First-principles data

Compound; Space group; System; Theory; Remark; Result
In2Ga3As5; I-4m2; +2.25% uniaxial strain along [110], other dimensions held; MACE-MPA-0 (machine-learned potential); -; lowest optical phonon frequency at Γ (imaginary shown as negative) 48.07 cm⁻¹
Ba2ZrPbO6; P4/mmm; -1.2% biaxial strain in the (001) plane; SevenNet-l3i5 (machine-learned potential); -; volume 15.6 Å3/atom
SnPt2S6; P-31m; -; HSE06@PBE; -; theoretical electronic band gap 1.50 eV
Pb2FeTaO6; Fm-3m; +1% uniaxial strain along [111]; DFT-PBEsol; "not the ground state; doubtful: the gap is so narrow that the bands may be crossed or inverted"; theoretical electronic band gap 0.06 eV
Hf2VPtSi4; Pm; -1% uniaxial strain along [100]; DFT-r2SCAN; -; "longest V bond length in the first coordination shell 3.136 angstrom; mean ε_trans 0.481 %"
HfSnSi2O8; I-4m2; -; DFT-PBEsol; -; volume 10.8 Å3/atom
FeNi2; Cmmm; -; DFT-PBEsol; -; formation energy -0.06 eV per atom
Pb3Ti2SnO9; Cm; +1.5% biaxial strain in the (001) plane; PBE0; -; theoretical electronic band gap 4.11 eV
NaLaTa2O6; P4/mmm; -; DFT-r2SCAN; -; DOS within ~0.2 eV of E_F 0.269 states/eV per atom
Sr5Ni17Ge8; Amm2; -; DFT-PBE; -; formation energy -0.38 eV per atom
NbWCo4; F-43m; -; DFT-r2SCAN; doubtful: it includes the strain energy of another functional's geometry; formation energy 0.05 eV per atom
Pt3IrSi4; Cm; -0.5% uniaxial strain along [001]; DFT-r2SCAN; -; "DOS within ~0.4 eV of E_F 0.212 states/eV per atom; ΔE vs. the undeformed cell 0.273 meV atom⁻¹; uniaxial stress (+ tensile, − compressive) -1.222 GPa"